DFT results

Formula, Symmetry, Case, Theory, Remark, Result
TaTiSi4, F222, "(110) facet, 8.3 Å slab", r2SCAN+rVV10, doubtful: it includes the strain energy of another functional's geometry, surface energy per unit area 2.8 J/m²
SnSi4C5, P3m1, "neutral vacancy on the silicon sublattice (V_{Si}) (site 1 of 4), 30-atom simulation cell, with respect to the elemental phases", PW91, doubtful: it includes the strain energy of another functional's geometry, formation energy E_f 6.8 eV
SnSiO4, Cmmm, "(010) facet, 9.7 Å slab", LAK, doubtful: it includes the strain energy of another functional's geometry, surface energy per unit area 1.5 J/m²
Mo5W2, C2/m, -, EAM (force field), -, Voigt–Reuss–Hill shear modulus 133.0 GPa; E_VRH 346.4 GPa; Voigt-Reuss-Hill Poisson ratio ν_VRH 0.303; aggregate compressional wave velocity VP 6.071 km/s; polycrystalline transverse sound velocity 3.230 km/s; ΘD (elastic) 428.4 K
ZrP2, Pnma, "(010) surface, 3.5 Å film", LDA, -, workfunction 4.7 eV
sodium antimonite (NaSbO2), C2/c, "(001) facet, 10.9 Å slab", HSE06@PBE, -, ionization potential 5.5 eV
orthorhombic OsB2, Pmmn, "(100) surface, 7.2 Å film", r²SCAN, doubtful: it includes the strain energy of another functional's geometry, surface energy per unit area 2.7 J/m²
Mg2SnBr6, C2/m, -, PBEsol+D3, doubtful: it includes the strain energy of another functional's geometry, E_f -1.5 eV per atom
monoclinic YLiO2, -, "(010) facet, 15.2 Å slab", PBE, doubtful: it includes the strain energy of another functional's geometry, surface energy per unit area 1.3 J/m²
CoNiSi2, P21, "(001) surface, 4.5 Å film", revPBE, -, density of electronic states g(E) within roughly 0.2 eV on either side of the Fermi level 0.572 states/eV per atom
alpha-silicon nitride, P31c, "neutral vacancy on the nitrogen sublattice (V_{N}) (site 1 of 4), 28-atom cell, Si-rich growth conditions", PBEsol, -, formation energy E_f 3.5 eV
CsKH2F4, I422, -, PET-MAD-S 1.6 (machine-learned potential), -, E_f -2.4 eV per atom